Computed values

We ran r2SCAN+D3(BJ) on a 2D sheet of TiSe₂ and found that its density of states within about 0.2 eV of the Fermi level is 0.268 states/eV per atom. We ran rSCAN on a sheet of HfSTe and found that its density of states within about 0.2 eV of the Fermi level is 0.144 states/eV per atom. We ran r2SCAN+D3(BJ) on a 2D sheet of SnSeTe and found that its density of states within about 0.2 eV of the Fermi level is 0.304 states/eV per atom. When a 2D sheet of TaS₂ is calculated with PBE+D3(BJ), the density of states within about 0.2 eV of the Fermi level is 0.742 states/eV per atom. We ran LDA on a 2D sheet of B₂CTe (bilayer, 180° twist, B on top of Te) and found that its density of states within about 0.2 eV of the Fermi level is 0.244 states/eV per atom and its binding energy of the two layers is 0.435 J/m². When a 2D sheet of TiTe₂ is calculated with LDA, the density of states within about 0.2 eV of the Fermi level is 0.503 states/eV per atom. We ran PBE+D2 on a 2D sheet of NbS₂ and found that its density of states within about 0.2 eV of the Fermi level is 0.598 states/eV per atom. When a 2D sheet of Pt₃Se₄Te₂ is calculated with LDA (remark: doubtful), the density of states within about 0.2 eV of the Fermi level is 0.248 states/eV per atom. When a sheet of FeI2 is calculated with LDA, the density of states within about 0.2 eV of the Fermi level is 1.260 states/eV per atom, the spin polarisation near the Fermi level is -97.88 % and the largest spin moment on one atom is 3.246 μB. When a 2D sheet of MnS₂ (double layer, interlayer rotation 180°, S–S eclipsed across the interface) is calculated with LDA, the density of states within about 0.2 eV of the Fermi level is 0.489 states/eV per atom, the spin polarisation near the Fermi level is -20.37 % and the largest spin moment on one atom is 2.621 μB. We ran PBE+D3(BJ) on a 2D sheet of NbSSe and found that its density of states within about 0.2 eV of the Fermi level is 0.904 states/eV per atom. When a 2D sheet of NbNI is calculated with PBE+D3(BJ), the density of states within about 0.2 eV of the Fermi level is 0.572 states/eV per atom. We ran rev-vdW-DF2 on a 2D sheet of MgSiS₃ (2L, θ = 0°, S aligned over a deeper S atom) and found that its density of states within about 0.2 eV of the Fermi level is 0.329 states/eV per atom and its binding energy of the two layers is 0.446 J/m². We ran LDA on a sheet of In2Te3 (two layers, parallel, Te over a deeper Te) and found that its density of states within about 0.2 eV of the Fermi level is 0.386 states/eV per atom. We ran r2SCAN+rVV10 on a sheet of IrO2 (two layers, parallel, O over a deeper O) and found that its density of states within about 0.2 eV of the Fermi level is 0.839 states/eV per atom. When a sheet of ZrSeTe is calculated with LDA+SOC, the density of states within about 0.2 eV of the Fermi level is 0.278 states/eV per atom. When a 2D sheet of GeBiSbSe₄ (2L, θ = 0°, Se aligned over a deeper Se atom) is calculated with rSCAN, the density of states within about 0.2 eV of the Fermi level is 0.051 states/eV per atom. We ran revPBE+D3(BJ) on a 2D sheet of B₂S₂Te (bilayer, 0° twist, S atop S) and found that its density of states within about 0.2 eV of the Fermi level is 0.282 states/eV per atom. When a sheet of Pt2STe (two layers, parallel, S over Pt) is calculated with LDA, the density of states within about 0.2 eV of the Fermi level is 0.581 states/eV per atom. When a 2D sheet of ZrCl is calculated with PBE+D3(BJ) (remark: doubtful), the density of states within about 0.2 eV of the Fermi level is 0.243 states/eV per atom. When a 2D sheet of VSSe (parallel bilayer, Se-on-V stacking) is calculated with LDA (VWN), the density of states within about 0.2 eV of the Fermi level is 0.853 states/eV per atom and the largest spin moment on one atom is 0.000 μB. We ran rSCAN on a 2D sheet of InYCl₂ (bilayer, 180° twist, Cl on top of Y) and found that its density of states within about 0.2 eV of the Fermi level is 0.955 states/eV per atom. We ran LDA on a 2D sheet of HfSeTe (bilayer, 0° twist, Te atop Te) and found that its density of states within about 0.2 eV of the Fermi level is 0.235 states/eV per atom. When a sheet of NbOS is calculated with optB86b-vdW, the density of states within about 0.2 eV of the Fermi level is 1.202 states/eV per atom.